Q: What does GGA-PBE give for the orthorhombic W3MoSi8(010) surface [Cmmm] (3.9 Å film)?
A: The electron work function is 4.50 eV.

Q: What does WC give for the (100) surface of LaRhGe3 [I4mm] (8.8 Å film)?
A: The electron work function is 3.98 eV.

Q: What does PBE+D3(BJ) give for an atomically thin sheet of trigonal TaPbPCl [P3m1] (2 layers) (remark: doubtful)?
A: The electron work function is 3.78 eV.

Task: estimate the LDA result for the (11-20) surface of rhombohedral Sr2N (strontium subnitride) [R-3m] (9.5 Å film).
Answer: electron work function 1.04 eV

Q: What does GGA-PBEsol give for the hexagonal LaCu2(10-11) surface [P6/mmm] (10.5 Å film)?
A: The electron work function is 2.65 eV.

Q: What does PW91 give for the rock-salt cadmium(II) oxide(001) surface (16.3 Å film) (remark: doubtful)?
A: The electron work function is 4.84 eV.

Task: estimate the GGA-PBEsol result for a (100) thin film of NiSi (nickel monosilicide) (about 8 Å thick).
Answer: electron work function 4.90 eV

Q: What does GGA-PBE give for the (001) surface of orthorhombic TaGe2 (tantalum digermanide) [Fddd] (6.7 Å film)?
A: The electron work function is 4.22 eV.

Task: estimate the GGA-PBE result for the trigonal TiSnSe(11-20) surface [P3m1] (6.7 Å film).
Answer: electron work function 4.20 eV

Task: estimate the SCAN result for the orthorhombic Y2Sc2AlPN4(010) surface [Imm2] (4.5 Å film).
Answer: electron work function 2.63 eV

Task: estimate the GGA-PBEsol result for a (100) thin film of LaFeSi (about 8 Å thick (on the ordered crystal's own axes), with Li for the outermost La).
Answer: electron work function 4.02 eV

Q: What does GGA-PBEsol give for an atomically thin sheet of HfSn2Te6?
A: The electron work function is 5.16 eV.